Simulation summary

[MACE-MPA-0+D3(BJ) (machine-learned potential)] monoclinic In3AlGaSbAs4 (Cm, monoclinic): G_VRH = 22.87 GPa, Young's modulus (Voigt–Reuss–Hill average) = 60.69 GPa, ω_max(Γ) of the simulation cell = 339.0 cm⁻¹, mixing energy relative to In3Ga2SbAs4 and In3Al2SbAs4 in the Cm structure = -3.445 meV/atom, Voigt-Reuss-Hill Poisson ratio ν_VRH = 0.327, Vickers hardness (empirical model) = 3.453 GPa
[HSE] monoclinic Ag2Te2Se (C2/m, monoclinic): calculated energy gap = 0.00 eV
[HSE] monoclinic MgNiP2O7 (C2, monoclinic), As_O center (site 1 of 4), 1 in every 21 substituted: calculated widest gap in the density of states around EF = 2.212 eV, calculated E_LUMO − E_HOMO = 2.212 eV, total magnetic moment per cell = 7 Bohr magnetons, max. atomic spin moment ms = 1.778 Bohr magnetons
[HSE] rhombohedral ordered CdSe0.6Te0.4 (R3m, rhombohedral), (010) face, film 6.6 angstroms in thickness: conduction band minimum below the vacuum level = 3.74 eV
[TM] Sn3Br2I4 (P-3m1), Sb substituting for Sn (next to 3 Br and 3 I), 1 in 12 (remark: doubtful: it includes the strain energy of another functional's geometry): substitution energy = 1.97 eV
[r2SCAN+D3(BJ)] monoclinic ZrPtSSe3 (Pm, monoclinic), nanosheet, thickness 1 layer: cleavage energy = 0.41 J m-2
[r2SCAN+rVV10] orthorhombic-II HfO2, (010) face, film 8.2 angstroms in thickness: ionisation energy = 7.28 eV
[v2-sregTM] monoclinic CsTeSe3 (P21/c, monoclinic): calculated energy gap = 1.04 eV